Calculated properties

Formula  Symmetry  Case  Theory  Remark  Result
clean Mo(110)  -  reaction Ru(EtCp)2 → C14H17Ru* + H* (by C-H scission; Ru(EtCp)2 = bis(ethylcyclopentadienyl)ruthenium) at a full inhibitor layer of acetic acid (bound by AcOH → C2H3O* + O* + ½ H2; 3.9 per nm²), less one molecule per cell,, 1.54 nm² surface unit cell  r2SCAN+rVV10  -  reacting C···H separation at the transition state 1.62 Å; reacting H···Mo separation at the transition state 1.87 Å; reacting C···Mo separation at the transition state 2.28 Å
cubic Si  Fd-3m  brittle cleavage parallel to the (110) crystallographic plane, cleaved between atomic layers spaced 1.92 Å apart  r²SCAN  not checked against measurements  Griffith work of fracture after relaxation in a 1×1 in-plane cell (both fracture surfaces together) 3.47 J/m2; sum of the unrelaxed surface energies of the two cleavage faces (γ1 + γ2) 3.90 J/m2; ideal cleavage strength (rigid separation) 25.6 GPa; opening displacement at peak traction 0.72 Å; unrelaxed cleavage energy per broken bond 2.55 eV
fluorinated monoclinic HfO2(-111), with 18.3 F per nm²  -  surface F atom (bonded to Hf; 0.5 Å below the adsorbate-free surface's top heavy atom) beside intact adsorbed HCOOH, coverage 0.76 per nm²  r2SCAN+rVV10  the surface is metastable, as it has a lower form; a bond of the surface opens  length of the F–Hf bond 1.91 Å
Al(CH<sub>3</sub>CH(CH<sub>2</sub>)CH<sub>3</sub>)2Cl adsorbed on the Al-terminated RuAl(100) surface  -  -  detailed balance with unit sticking on r2SCAN+rVV10//rev-vdW-DF2  the same calculation in rev-vdW-DF2 missed its lab check on binding energies  log10 of the desorption rate constant in s⁻¹ at 200 °C -3.6; log10 of the desorption rate constant in s⁻¹ at 300 °C 0.4; log10 of the desorption rate constant in s⁻¹ at 400 °C 3.1
I atom loss from gaseous TiCl2I to form TiCl2  -  -  r2SCAN-D4//ωB97X-D3(BJ)  not checked against measurements  bond dissociation energy D_0 3.23 eV
zinc blende CdS  -  H at an interstitial site  r2SCAN with HSE06 band edges  a charge may not be stable; a further charge may be stable  most positive thermodynamically stable charge state 1 e; lowest stable defect charge state -1 e
reaction Rh(MeCp)(chd)* + O* → Rh(chd)* + cyclo[C(CH3)(O)CHCHCHCH]* on Rh(111)  -  chd: 1,3-cyclohexadiene  r2SCAN+rVV10//rev-vdW-DF2  the same calculation in rev-vdW-DF2 missed its lab check; the path may rise further; only an estimate, as no saddle converged; the slab's lower magnetic state isn't used  ETS − EIS, with the reactants adsorbed separately as the initial state 0.28 eV
am-Ga2O3  -  Ga atom (bonded to 4 O at 1.80 to 1.86 Å), quenched structure 3, no defects  LAK on r2SCAN geometries  such values missed their lab check; a learned potential made the glass  NQCC C_Q for Ga-71 -18.4 MHz
aqueous-phase scission of the Si-C linkage by HF2⁻ in the Si(OH)2F-CH3 cluster representing an organosilicate low-κ dielectric  -  direct mechanism with no adduct intermediate, 3 additional explicit waters, etchant concentration 1 mol/L  DLPNO-CCSD(T)/CBS//B3LYP-D4 plus ωB97M-V/SMD solvation  this method missed its lab check  overall free-energy barrier ΔG‡ (25 °C, largest climb from the reactants or any earlier minimum) 149.2 kJ mol⁻¹; log₁₀(k_TST/s⁻¹) per bond (25 °C, [etchant] = 1 M) -13.3
Pd3/Cu(111)  -  lowest-energy structure found, unreacted with the surface  RPBE  the same calculation in r2SCAN+rVV10 missed its lab check  energy gain per atom on clustering of isolated adatoms (positive if clustering is favorable) 0.22 eV; ΔE for detaching one adatom to infinite separation on the surface 0.39 eV; average energy per atom needed to remove all atoms of the cluster from the surface to vacuum as free atoms 2.73 eV
O2_Se in free-standing monolayer 1T-PtSe2  -  -  dielectric-dependent range-separated hybrid r2SCAN  -  charge state with the lowest formation energy at midgap EF 0.00 e; maximum stable defect charge q_max 0.00 e; lowest thermodynamically stable charge state -1 e
gaseous bis(1-dimethylamino-2-propoxo)nickel (Ni(dmap)2)  -  C atom (bonded to 3 H and C; one of 2 alike), isolated molecule  r2SCAN ΔSCF on r2SCAN+rVV10 geometries  its lab check passed, but lacked some of these elements  vacuum-referenced C 1s core-level binding energy calibrated against one experimental peak 289.87 eV; C 1s CLS relative to C coordinated to 4 H in an isolated CH4 molecule -0.97 eV; C 1s initial-state shift vs. C bound to 4 H in CH4(g) -0.11 eV; core-hole screening part of the C 1s CLS relative to C coordinated to 4 H in an isolated CH4 molecule -0.86 eV